TaRh$_{2}$Zn(100) surface in I4/mmm, #139, 10.2 Å thin film by PBEsol → vacuum work function 4.73 eV
stannite Cu$_{2}$CdGeSe$_{4}$ in I$\bar{4}$2m, #121, Hf-for-Cd substitution, sublattice concentration 1/4 by r2SCAN+rVV10 (remark: doubtful: the moment doesn't fit the electron count, so bands are partly filled on this k-mesh) → total magnetic moment per cell 0.739 Bohr magnetons, maximum local spin moment 0.105 Bohr magnetons
tetragonal Cr$_{2}$B by MS-B86bl → density of states within about 0.4 eV of the Fermi energy 0.757 states/eV per atom
Mn$_{3}$N$_{2}$ in I4/mmm, #139, Bi-for-Mn substitution (5-fold site), sublattice concentration 1/24 by PBEsol → unit-cell edge length a 2.867 Å, lattice constant c 11.68 Å, average nearest-neighbor distance at the 5-coordinate dopant site 2.527 Å, volume change per atom 4.648 %